Calculated properties

Q: What does HSE06 on r2SCAN geometries give for an O atom (bonded to 2 In and 2 Zn; 1.72 Å from the defect) at interstitial H (charge -1; as a hydroxyl; nearest metals In at 2.3 Å, Zn at 2.5 Å, In at 2.5 Å, In at 2.7 Å and Zn at 3.0 Å) in amorphous oxide with a metal composition of In:Ga:Zn = 5:1:3 (remark: such values missed their lab check; a learned potential made the glass; metals trap two of the electrons, and in HSE06 such forms are almost never as stable as charge +1; includes a lasting rearrangement of the glass)?
A: The ¹⁷O quadrupole coupling constant (C_Q) is 3.10 MHz.

Q: What does RPBE on rescaled rev-vdW-DF2 geometries give for diffusion of H toward the bulk at the Al-terminated θ-CuAl₂(001) surface (1.4 H atoms/nm², from its most stable site on the surface to that up to 2.15 Å deep) (remark: not checked against measurements)?
A: The ZPE-uncorrected overall barrier is 0.93 eV.

Q: What does r2SCAN-D4/SMD//B3LYP-D4 give for breaking of the Si-O bond in Si(C(CH₃)₃)(OH)₂-OSiH₃ by HF₂⁻ in water (a low-k film or silane monolayer modelled as a cluster) (3 further explicit waters, etchant at 1 mol/L, associative path) (remark: this method missed its lab check; the change with temperature is unreliable)?
A: The log10 k (Eyring, per bond, k in s⁻¹, 80 °C, 1 M etchant) is 1.4.

Q: What does PBEsol ΔSCF on r2SCAN+rVV10 geometries give for a Br atom (bonded to 2 La of the surface; accepting 2 H bonds from O) of reacted HBr (split into Br (on La) and H (on O)) on hydroxylated hexagonal La2O3(0001), with 10.0 OH per nm² (coverage 0.83 per nm²) (remark: not checked against measurements; one of several forms of this termination; the surface is metastable, as it has a lower form; other products may be lower; a little less sure, as it converged slowly)?
A: The ΔBE(Br 3d5/2) vs. Br bonded to H in HBr(g) is -5.13 eV.

Task: estimate the GGA-PBEsol result for the band of the antisymmetric deformation of CH3 bonded to C (mixed with the scissor of CH2 bonded to C and N; 4 modes per cell) at the reacting site after the step O-H* + SiMe3(NEt2) → O-SiMe2(NEt2)* + CH4 on OH-terminated α-cristobalite SiO₂(101) with 4.9 single Si-OH groups per nm² (1.6 nm² cell) (remark: not checked against measurements; the product may have lower forms).
Answer: IR intensity per cell with the field normal to the surface 5.8 km/mol

Task: estimate the HSE06 on r2SCAN geometries result for an O atom (bonded to 3 Ga; 2.36 Å from the defect) at an O vacancy (charge +2; the missing O was bonded to 3 Ga; nearest metals Ga at 2.1 Å, Ga at 2.2 Å, Ga at 3.0 Å, Ga at 3.1 Å and Ga at 3.3 Å) in non-crystalline Ga₂O₃ (remark: such values missed their lab check; a learned potential made the glass).
Answer: ¹⁷O quadrupole coupling constant (C_Q) 5.98 MHz

Task: estimate the CCSD(T)//ωB97X-D3(BJ) result for the gas-phase proton-transfer reaction RhHCl₂ + H₂ → RhH₂Cl + HCl (remark: the same calculation in ωB97M-V missed its lab check on transition metals' reaction enthalpies; a large T1 diagnostic).
Answer: ΔH_r(T = 298 K) 9.0 kJ mol⁻¹

Task: estimate the r2SCAN+rVV10 on rev-vdW-DF2 geometries result for an ordered monolayer of the amine C6H7N (R-NH2 → RNH2*, R = phenyl) on adsorbate-free AlN(101̄0) (remark: not checked against measurements; a small difference, which magnifies errors; at one density or more, protons moved, so the layer isn't quite the equation's product).
Answer: reaction energy ΔE_r per molecule inserted into the monolayer (from 2.59 to 3.24 molecules/nm², negative if downhill) -3.6 eV and reaction energy ΔE_r per molecule inserted into the monolayer (from 3.24 to 4.32 molecules/nm², negative if downhill) -2.1 eV

Q: What does DD-PBE0 on HSE06 geometries give for Nb on Al's site in alpha-Al2O3 (R-3c) (charge 0, spin 1, about C3 symmetry, nucleus: O with 3 Al at 1.84 to 2.01 Å and 1 Nb at 2.12 Å, 2.12 Å from the atom with the most spin, mean of 3 alike)?
A: The ¹⁷O hyperfine coupling (A_xx + A_yy + A_zz)/3 is -1.07 MHz, the anisotropic ¹⁷O hyperfine coupling constant b (A∥ = a + 2b) is -1.27 MHz, the ¹⁷O nuclear quadrupole coupling e²Qq/h is 2.64 MHz and the Voronoi spin population of the atom is 0.044 electrons.

Task: estimate the HSE result for zinc replacing indium paired with hydrogen in an interstitial position (Zn_{In}–Hᵢ) in c-indium sesquioxide (in its lowest form at each charge) (remark: not checked against measurements).
Answer: formation energy relative to the unstrained crystal at -1.5% hydrostatic volume strain, defect charge 0 -25 meV, formation energy relative to the unstrained crystal at +1.5% hydrostatic volume strain, defect charge 0 18 meV, change in defect formation energy at -2% biaxial strain in the (001) plane, most favorable orientation, charge state 0 -153 meV, change in defect formation energy at +2% biaxial strain in the (001) plane, most favorable orientation, charge state 0 -40 meV, strain-induced shift in formation energy for the lowest-energy defect orientation, uniaxial stress along [110], -1% strain, q = 0 -38 meV and strain-induced shift in formation energy for the lowest-energy defect orientation, uniaxial stress along [110], +1% strain, q = 0 -20 meV

Task: estimate the r²SCAN result for Ta at the Σ9 (221)[1-10] symmetric tilt grain boundary in fcc Ir (substituting for Ir, 2.25 solute atoms per nm²).
Answer: shortest Ta-Ir contact 2.66 Å, Bader charge q_B of the Ta impurity 1.80 e and segregation-induced normal expansion of the grain boundary, relative to the undecorated boundary 0.02 Å

Q: What does LAK on r2SCAN geometries give for an O atom (bonded to 1 Ga and 3 Zn; 3.27 Å from the defect) at an O vacancy (charge +2; the missing O was bonded to 2 Ga and 2 Zn; nearest metals Ga at 1.8 Å, Ga at 2.0 Å, Zn at 2.1 Å, Zn at 2.6 Å and Zn at 3.4 Å) in non-crystalline Ga-Zn oxide of metal composition Ga:Zn = 1:1 (remark: such values missed their lab check; a learned potential made the glass)?
A: The ¹⁷O quadrupole coupling constant (C_Q) is 1.99 MHz.

Task: estimate the optB88-vdW//rev-vdW-DF2 result for the reaction MoO2* → MoO* + O* on Si-terminated Mo3Si(110) precovered with 11.8 O per nm² (1.35 nm² cell) (remark: the same calculation in rev-vdW-DF2 missed its lab check on clean surfaces' barriers; the layer has a lower arrangement that the search missed; the surface itself rearranges; the layer rearranges into a higher form than its reference, and a lower one may exist).
Answer: change in apparent activation energy relative to the clean surface, both measured from the gas phase 0.62 eV

Task: estimate the LAK on r2SCAN geometries result for a Zn atom (bonded to 4 O; 3.67 Å from the defect) at an O vacancy holding one H (charge +1; as H on metal; the missing O was bonded to 4 Zn; nearest metals Zn at 1.9 Å, Zn at 2.0 Å, Zn at 2.1 Å, Zn at 2.7 Å and Zn at 3.4 Å) in non-crystalline In-Zn oxide of metal composition In:Zn = 1:3 (remark: such values missed their lab check; a learned potential made the glass).
Answer: ⁶⁷Zn C_Q -13.5 MHz

Task: estimate the r²SCAN result for an O atom (bonded to 2 In and 1 Ga at 1.82 to 2.08 Å) in non-crystalline In-Ga oxide of metal composition In:Ga = 3:1 (defect-free, quenched sample 7) (remark: such values missed their lab check; a learned potential made the glass).
Answer: ¹⁷O quadrupole coupling constant (C_Q) 5.64 MHz and EFG asymmetry parameter η 0.52

Q: What does r²SCAN give for fluorine replacing oxygen paired with tantalum replacing hafnium (FO–TaHf) in ordered Hf₀.₅Zr₀.₅O₂ (Pc) (an ordered alloy, in its lowest form at each charge) (remark: not checked against measurements)?
A: The minimum principal component of the elastic dipole tensor, charge state -2, Fermi level at the valence band maximum (positive for expansion) is -6.0 eV, the middle of the three eigenvalues of the elastic dipole P, charge state q = -2, Fermi level pinned at the VBM, P > 0 for expansion is 6.0 eV and the maximum principal elastic dipole, charge -2, E_F − E_VBM = 0 (positive for expansion) is 15.9 eV.